DFT results

- 3C-SiC: PET-OMat-S (machine-learned potential) energy difference ΔE with respect to the R3m phase -3.91 meV atom⁻¹